DFT results

* Al1 N1, nitrogen vacancy neighboring a germanium substitutional on aluminum (VN–GeAl), charge +1, spin 1/2, about Cs symmetry, nucleus: Al with 4 N at 1.88 to 1.90 Å, 6.17 Å from the atom with the most spin, mean of 2 alike: HSE06 (remark: the isotropic part lacks core polarization) smallest-magnitude principal value of the ²⁷Al hyperfine tensor 9.90 MHz, intermediate-magnitude principal component of A(²⁷Al) 9.94 MHz, aluminum-27 A-tensor principal value with the largest magnitude 13.9 MHz
* α-Al2O3 in R-3c, Hf on Al's site next to a vacancy of Al, charge 0, spin 1, about C1 symmetry, nucleus: Al with 6 O at 1.83 to 1.96 Å, 1.88 Å from the atom with the most spin: HSE06 (remark: the isotropic part lacks core polarization) smallest-magnitude principal value of the ²⁷Al hyperfine tensor -8.38 MHz, intermediate-magnitude principal component of A(²⁷Al) -10.4 MHz, aluminum-27 A-tensor principal value with the largest magnitude -10.5 MHz